## (110)-oriented SrTiO3/LaAlO3 perovskite superlattice, alternating layers 1 and 1 cation planes thick, mechanically free
DFT-LDA results
remark: not checked against measurements
excess energy over a mechanical mixture of 0.5 perovskite SrTiO3 and 0.5 perovskite LaAlO3: 59.7 meV per formula unit

## (La, Al) co-substituted perovskite SrTiO3 (4 La on Sr sites and 4 Al on Ti sites per 8 formula units), one quasi-random realization, no residual stress
HSE06 on r²SCAN+rVV10 geometries results
remark: not checked against measurements
excess energy over a mechanical mixture of 0.5 perovskite SrTiO3 and 0.5 perovskite LaAlO3: 63.1 meV per formula unit